Calculations on a-TiO2-Ta2O5 (molar ratio 78:22) with r2SCAN+rVV10 (remark: a learned potential made the glass) yield a density (d) of 5.620 g/cc, an elastic modulus (E) of 107 GPa, an average cation coordination of 5.71, a mean bond length of 1.953 Å and a formation energy relative to the pure elements of -3.18 eV atom⁻¹.
With r2SCAN+rVV10, we obtain for a-Se50As37Sb13 (remark: a learned potential made the glass) a density (d) of 4.683 g/cc, an elastic modulus (E) of 16.1 GPa, a mean coordination number of 2.52, a mean bond length of 2.504 Å and a formation energy relative to the pure elements of -0.0534 eV atom⁻¹.
With a learned potential, we obtain for a-SiO2-Al2O3-SrO (molar ratio 52.3:16.3:31.4) a mass per unit volume of 3.072 g/cc, an atom density of 69.14 atoms/nm³ and a mean coordination of the cations of 4.828.
Calculations on a-SnO2-Ga2O3-In2O3 (20.8 mol% Ga2O3 and 18.1 mol% In2O3, balance SnO2) with r2SCAN+rVV10 (remark: a learned potential made the glass) yield a density (d) of 6.359 g/cc, an elastic modulus (E) of 121 GPa, an average cation coordination of 5.49, a mean bond length of 2.051 Å and a formation energy relative to the pure elements of -1.83 eV atom⁻¹.
Calculations on a-Ta2O5-Al2O3-Nb2O5 (molar ratio 51:29:20) with r2SCAN+rVV10 (remark: a learned potential made the glass) yield a density (d) of 5.958 g/cc, an elastic modulus (E) of 89.2 GPa, an average cation coordination of 5.30, a mean bond length of 1.919 Å and a formation energy relative to the pure elements of -3.02 eV atom⁻¹.
With r2SCAN+rVV10, we obtain for a-Bi2O3-BaO-La2O3-Nb2O5 (molar ratio 29.5:45:17.8:7.8) (remark: a learned potential made the glass) a density (d) of 6.436 g/cc, an elastic modulus (E) of 43.0 GPa, an average cation coordination of 5.51, a mean bond length of 2.426 Å and a formation energy relative to the pure elements of -2.52 eV atom⁻¹.
Calculations on a-SiO2-Al2O3-Y2O3 (molar ratio 83:12.3:4.7) with a learned potential yield a mass per unit volume of 2.500 g/cc, an atom density of 68.88 atoms/nm³ and a mean coordination of the cations of 4.207.
With r2SCAN+rVV10, we obtain for a-Ge20S40Se40 (remark: a learned potential made the glass) a density (d) of 3.312 g/cc, an elastic modulus (E) of 11.9 GPa, a mean coordination number of 2.40, a mean bond length of 2.277 Å and a formation energy relative to the pure elements of -0.116 eV atom⁻¹.
With DFT-r2SCAN, we obtain for amorphous Ni55P22B18Co5 (remark: a learned potential made the glass) a density (d) of 7.094 g/cc, a mean coordination number of 10.4, a mean bond length of 2.353 Å and a formation energy relative to the pure elements of -0.261 eV atom⁻¹.
Calculations on amorphous Sb20Sn15Te65 with r2SCAN+rVV10 (remark: a learned potential made the glass) yield a density (d) of 5.965 g/cc, an elastic modulus (E) of 22.8 GPa, a mean coordination number of 2.86, a mean bond length of 2.944 Å and a formation energy relative to the pure elements of -0.0418 eV atom⁻¹.
Calculations on a-Te65Sb30Se5 with r2SCAN+rVV10 (remark: a learned potential made the glass) yield a density (d) of 5.872 g/cc, an elastic modulus (E) of 21.1 GPa, a mean coordination number of 2.66, a mean bond length of 2.901 Å and a formation energy relative to the pure elements of 0.0131 eV atom⁻¹.
With r2SCAN+rVV10, we obtain for a-HfO2-WO3 (molar ratio 84:16) (remark: a learned potential made the glass) a density (d) of 8.503 g/cc, an elastic modulus (E) of 111 GPa, an average cation coordination of 6.16, a mean bond length of 2.068 Å and a formation energy relative to the pure elements of -3.40 eV atom⁻¹.
Calculations on a-Ta2O5-HfO2-ZrO2-SiO2 (molar ratio 41.8:25.5:25.5:7.1) with r2SCAN+rVV10 (remark: a learned potential made the glass) yield a density (d) of 7.267 g/cc, an elastic modulus (E) of 107 GPa, an average cation coordination of 5.87, a mean bond length of 2.015 Å and a formation energy relative to the pure elements of -3.24 eV atom⁻¹.
Calculations on a-Se37Te35Ge28 with r2SCAN+rVV10 (remark: a learned potential made the glass) yield a density (d) of 4.744 g/cc, an elastic modulus (E) of 16.9 GPa, a mean coordination number of 2.60, a mean bond length of 2.512 Å and a formation energy relative to the pure elements of -0.0776 eV atom⁻¹.
Calculations on amorphous Si73Al27 oxynitride with 35% N with r2SCAN+rVV10 (remark: a learned potential made the glass) yield a density (d) of 2.826 g/cc, an elastic modulus (E) of 152 GPa, an average cation coordination of 4.05, a mean bond length of 1.720 Å and a formation energy relative to the pure elements of -2.26 eV atom⁻¹.
Calculations on a-Hf0.68Zr0.17Al0.1Si0.05O1.42N0.35 with r2SCAN+rVV10 (remark: a learned potential made the glass) yield a density (d) of 8.124 g/cc, an elastic modulus (E) of 152 GPa, an average cation coordination of 5.96, a mean bond length of 2.090 Å and a formation energy relative to the pure elements of -3.19 eV atom⁻¹.